Simulation summary

Cs2Pb2Cl3Br3 (P-4m2) by PET-OMAD-S (machine-learned potential) -> lowest optical phonon at the zone centre (negative if imaginary) -29.01 cm⁻¹